Calculated properties

1. InSnAs in No. 107: r2SCAN lowest optical-branch frequency at the BZ center (negative for an imaginary mode) 16.98 1/cm
2. orpiment (As$_2$S$_3$) in No. 14: r2SCAN0 calculated lowest direct bandgap 3.881 eV [lab value: As2S3 (phase not stated): smallest direct gap 2.8 eV (single crystal, absorption)]
3. Co$_3$Ni$_2$Si$_5$ in No. 12, fixed Co$_3$Pt$_2$Si$_5$ cell: r2SCAN mean NN distance 2.304 angstrom, average Ni-site bond length (12 nearest neighbors) 2.635 angstrom
4. PICl$_6$ in No. 113: rev-vdW-DF2 optical absorption threshold at 10 per micron 3.382 eV, reflectance at 589 nm 18.12 %, index of refraction at 589 nm 2.430, k at 589 nm 0.326, index of refraction at 193 nm 2.022, k at 193 nm 0.680
5. PdAg in No. 227: AM05 N(E) within ~0.2 eV of E$_F$ 0.580 states/eV per atom
6. YMgAl$_4$ in No. 216: HSE12s calculated VBM–CBM gap 0.0 eV
7. K$_2$Ag$_2$CuPdS$_4$ in No. 8: r2SCAN (remark: doubtful: the cell's symmetry or starting geometry may have kept it from a lower structure) mean first-shell distance ⟨R⟩ for the Ag site 2.907 angstrom
8. InB$_2$N$_3$ in No. 176, 2 GPa: HSE06 calculated lowest direct bandgap 2.916 eV, directional harmonic mean hole mass ⟨1/m$_h$*⟩⁻¹ 1.487 m_0
9. Rb4Te3Se in Pm, +1.5% biaxial strain in the (001) plane: HSE06 calculated lowest direct bandgap 1.845 eV, directional harmonic mean hole mass ⟨1/m$_h$*⟩⁻¹ 0.707 m_0, strain energy per atom 0.868 meV/atom, average of the two in-plane principal stresses (tension taken as positive) 0.267 GPa
10. Nb$_2$SN in No. 194: PBEsol elastic stiffness constant C$_{33}$ 313.1 GPa, elastic stiffness constant C$_{44}$ 67.66 GPa, Hill-averaged Poisson ratio 0.398, longitudinal sound speed in the polycrystalline material 5.477 km/s, polycrystalline shear wave velocity 2.252 km/s, Debye characteristic temperature from elastic data 321.2 K
11. Sb4SSeTe4 in Cm: r2SCAN+D3(BJ) lattice parameter a 20.11 angstrom, lattice constant b 4.178 angstrom, c lattice constant 7.241 angstrom, theoretical density 6.097 g cm⁻³, mean NN distance 2.868 angstrom, conventional unit cell angle β 97.11 degrees
12. 21R-SiC, 4 GPa: r2SCAN CBM effective mass 0.48 m_0 [lab value: SiC (alpha, wurtzite, P63mc) at ambient pressure: electron mass 0.6 m_e (300 K)]
13. CdHgSe2 in Fd-3m: PET-OMAD-S (machine-learned potential) total energy with respect to the P4/mmm-ordered phase 13.37 meV/atom
14. Y$_2$ZnSb$_4$ in No. 115: PBEsol N(E) within ~0.2 eV of E$_F$ 0.338 states/eV per atom
15. In$_5$AsSb$_4$ in No. 82: TASK (remark: doubtful: the gap is so narrow that the bands may be inverted) CBM effective mass 0.02 m_0
16. MoMnAs in No. 129, uniaxial [100] strain of -3%: PBEsol calculated VBM–CBM gap 0.0 eV